{"compound": "CoAl", "system": "slab model of the (110) surface, about 10 Å thick, with platinum in place of the outermost aluminum", "method": "PBEsol", "electronic density of states near the Fermi level (within about 0.2 eV) [states/eV per atom]": 1.056, "spin polarisation near the Fermi level [%]": -51.39, "largest local magnetic moment (spin contribution) [μB]": 1.551}
{"compound": "ScZnAlO₄", "space_group": "#160", "method": "LDA", "remark": "doubtful", "direction-averaged hole mass m_h (harmonic mean) [m_e]": 1.716}
{"compound": "ordered In₀.₅Ga₀.₅Se", "space_group": "#6", "system": "atomically thin sheet, N = 2 layers", "method": "PBE+D3(BJ)", "remark": "doubtful", "conduction band minimum below the vacuum level [eV]": 4.55}
{"compound": "sinoite (Si₂N₂O)", "system": "(010)-oriented surface, film thickness 5.5 Å", "method": "PBE", "surface energy γ [J/m^2]": 1.99}
{"compound": "GaAlPN", "space_group": "Pmm2", "system": "neutral Ga-on-Al antisite, 32-atom cell", "method": "PBEsol", "average outward displacement of the defect's nearest neighbors [angstrom]": 0.038, "maximum host-atom displacement [angstrom]": 0.041}
{"compound": "Ag₃ClF₂", "space_group": "#139", "method": "PET-MAD-S 1.6 (machine-learned potential)", "formation energy per atom [eV/atom]": -0.97}
{"compound": "LaRuSi", "space_group": "#129", "system": "Al dopant on a Si site, 1 of 8 replaced", "method": "PBE", "unit-cell edge length a [angstrom]": 4.286, "lattice parameter c [angstrom]": 7.141, "average distance from the dopant site to its 4 nearest neighbors [angstrom]": 2.523, "volumetric strain based on volume per atom [%]": 1.119}
{"compound": "ScTiAl2O6", "space_group": "R3", "method": "LAK", "remark": "doubtful: it includes the strain energy of another functional's geometry", "formation energy per atom [eV/atom]": -3.33}
{"compound": "WMo₂C₃(11-20) surface", "space_group": "#187", "system": "film thickness 4.3 Å", "method": "PET-OMat-S (machine-learned potential)", "surface energy γ [J/m^2]": 3.54}
{"compound": "YPd₂Sb₂(100) surface", "space_group": "#129", "system": "film thickness 8.9 Å", "method": "PBEsol", "remark": "doubtful: it includes the strain energy of another functional's geometry", "surface energy γ [J/m^2]": 0.69}
{"compound": "GaS", "system": "Sb dopant on a S site in a sheet, 1 of 18 replaced", "method": "PBE", "unit-cell edge length a [angstrom]": 3.692, "thickness t measured between outermost atomic centres [angstrom]": 5.037, "average distance from the dopant site to its 3 nearest neighbors [angstrom]": 2.587, "areal strain based on area per atom [%]": 2.582}
{"compound": "Ag₂PdSn(11-20) surface", "space_group": "#156", "system": "film thickness 4.6 Å", "method": "PBEsol", "work function Φ [eV]": 4.50}